{"formula": "(211) surface of antipolar orthorhombic (Pbca) Hf0.5Zr0.5O2", "case": "long axis a, with water at a chemical potential of -1.5 eV from a free molecule's energy at 0 K, lowest termination found", "xc": "r²SCAN+rVV10", "remark": "this method missed its lab check", "surface energy [J/m²]": 1.55}
{"formula": "(110) surface of tetragonal (P42/nmc) HfO2", "case": "indexed on the primitive cell, with water at a chemical potential of -1.5 eV from a free molecule's energy at 0 K, lowest termination found", "xc": "r²SCAN+rVV10", "remark": "this method missed its lab check", "surface energy [J/m²]": 1.60}